DFT results

Task: estimate the DFT-PBEsol result for a neutral palladium vacancy (V_Pd) (site 3 of 4) in MnPd9Ga2 (space group P4/mmm) (supercell size: 48 atoms) (remark: not the ground state).
Answer: electronic DOS in a window of about ±0.4 eV centered on the Fermi energy 0.763 states/eV per atom, spin polarization around the Fermi energy 6.25 % and max. atomic spin moment m_s 3.793 Bohr magnetons

Q: What does r2SCAN+rVV10 give for the neutral nitrogen interstitial (N_i) in Mg3Y3IrPt2 (space group P31m) (supercell size: 27 atoms)?
A: The electronic DOS in a window of about ±0.4 eV centered on the Fermi energy is 0.535 states/eV per atom.

Q: What does DFT-HSE06 give for La substituting for Ca in CaIn2Ge2 (space group P-3m1) (1 in 6)?
A: The electronic DOS in a window of about ±0.4 eV centered on the Fermi energy is 0.170 states/eV per atom.

Q: What does DFT-PBEsol give for Cr substituting for Ni (4-fold site) in Ni3S4 (space group I41/amd) (1 in 12)?
A: The electronic DOS in a window of about ±0.4 eV centered on the Fermi energy is 0.613 states/eV per atom.

Q: What does DFT-r2SCAN give for Lu5ScHf2N8 (space group Immm)?
A: The electronic DOS in a window of about ±0.4 eV centered on the Fermi energy is 0.146 states/eV per atom and the alloy formation enthalpy from the Cmmm parent compounds Sc3HfN4 and Lu3HfN4 is 15.73 meV per atom.

Q: What does HISS give for SrPd2Bi (space group R-3m) (remark: doubtful)?
A: The electronic DOS in a window of about ±0.4 eV centered on the Fermi energy is 0.343 states/eV per atom.

Q: What does r2SCAN+SOC give for Hf substituting for Nb in NbW6Mo (space group Cmmm) (1 in 4)?
A: The electronic DOS in a window of about ±0.4 eV centered on the Fermi energy is 0.378 states/eV per atom.

Q: What does HISS give for Sr5Al6 (space group P-6m2)?
A: The electronic DOS in a window of about ±0.4 eV centered on the Fermi energy is 0.474 states/eV per atom.

Task: estimate the HSEsol result for Zn substituting for Ni in MoPtNi4 (space group F-43m) (1 in 16).
Answer: electronic DOS in a window of about ±0.4 eV centered on the Fermi energy 0.531 states/eV per atom

Q: What does WC give for a gold-on-cobalt substitution (Au_Co) in TiFeCo4 (space group F-43m) (on 1 of 16 sublattice sites) (remark: doubtful)?
A: The electronic DOS in a window of about ±0.4 eV centered on the Fermi energy is 1.225 states/eV per atom, the spin polarization around the Fermi energy is -56.71 %, the total spin moment per cell is 27.48 Bohr magnetons and the max. atomic spin moment m_s is 2.791 Bohr magnetons.

Q: What does r2SCAN+SOC give for a cesium-on-barium substitution (Cs_Ba) in Ba2IrPt3Ge4 (space group P-4m2) (on 1 of 8 sublattice sites) (remark: doubtful: the cells may differ in a second way, such as a distortion that only some of them made, so their differences needn't come from the stated change)?
A: The electronic DOS in a window of about ±0.4 eV centered on the Fermi energy is 0.515 states/eV per atom.

Q: What does DFT-PBEsol give for a neutral cobalt vacancy (V_Co) in ScIrCoB2 (space group I-4m2) (supercell size: 25 atoms)?
A: The electronic DOS in a window of about ±0.4 eV centered on the Fermi energy is 0.460 states/eV per atom.

Task: estimate the DFT (LDA) result for LaCu2Sb2S2O4 (space group I4/mmm).
Answer: electronic DOS in a window of about ±0.4 eV centered on the Fermi energy 0.359 states/eV per atom

Q: What does DFT-PBEsol give for the neutral oxygen interstitial (O_i) in triclinic RhBi2 (supercell size: 24 atoms)?
A: The electronic DOS in a window of about ±0.4 eV centered on the Fermi energy is 0.429 states/eV per atom.

Q: What does optPBE-vdW give for IrRhZnAl (space group F-43m)?
A: The electronic DOS in a window of about ±0.4 eV centered on the Fermi energy is 0.312 states/eV per atom.

Task: estimate the DFT-r2SCAN result for Ti4NiBi2 (space group I4/mcm).
Answer: electronic DOS in a window of about ±0.4 eV centered on the Fermi energy 0.990 states/eV per atom